Computed values

[transition-state theory on r2SCAN+rVV10] a-SiO2 with a surface OH coverage of 4.1 per nm², tricarbonyl(trimethylenemethane)ruthenium adsorbed on a full inhibitor layer of trimethoxy(propyl)silane (bound by Si(nPr)(OMe)3 + H* → SiC5H13O2* + CH4O; 2.8 per nm²), less one molecule per cell,, 1.45 nm² cell (remark: not checked against measurements; one patch of a glass that a learned potential made; the slab has a lower form; with estimated vibrations): activation energy for molecular desorption from the Arrhenius equation at 250 °C = 0.73 eV, log10 of the prefactor of molecular desorption in s⁻¹ at 250 °C = 17.6, log10 of the rate constant for non-dissociative desorption in s⁻¹ at 150 °C = 8.9, log10 of the rate constant for non-dissociative desorption in s⁻¹ at 250 °C = 10.6, log10 of the rate constant for non-dissociative desorption in s⁻¹ at 350 °C = 11.7
[transition-state theory on HSE06-D3(BJ)//r2SCAN+rVV10] amorphous Si3N4 with surface densities of 4.3 NH2 and 4.3 NH per nm², tris(dimethylamino)silane adsorbed, 1.16 nm² cell (remark: not checked against measurements; one patch of a glass that a learned potential made; the reference surface relaxed to a lower form; the slab has a lower form): activation energy for molecular desorption from the Arrhenius equation at 250 °C = 0.81 eV, log10 of the rate constant for non-dissociative desorption in s⁻¹ at 150 °C = 8.6, log10 of the rate constant for non-dissociative desorption in s⁻¹ at 250 °C = 10.4, log10 of the rate constant for non-dissociative desorption in s⁻¹ at 350 °C = 11.6, log10 of the rate constant for non-dissociative desorption in s⁻¹ at 450 °C = 12.5